Simulation summary

crystal; case; method; remark; +3/+1 trap level above the valence band edge of amorphous In₃GaZn₂O₈ [eV]
interstitial-type In defect near the boundary of non-crystalline HfO₂ on non-crystalline In₃GaZn₂O₈; 2.3 Å into the amorphous In3GaZn2O8 from interface 1, bonded to 5 O at charge +3, bonded to 1 In + 4 O at charge +1; r²SCAN; "one site in one model; one charge is only metastable; the glass itself may hold the carrier; includes a wider rearrangement of the stack; the same calculation in HSE06 missed its lab check"; 1.44